First-principles data

[r2SCAN+rVV10] AgGaTeS [Cc]: formation energy = -0.43 eV/atom